Calculated properties

Formula, Space group, System, Functional, Volume change [%]
Al5SiS4, I4/m, at 12 GPa, DFT-PBEsol, -10.75
Ti₃Mo₂Al, "P4/mmm, no. 123", 8 GPa, DFT-r2SCAN, -4.669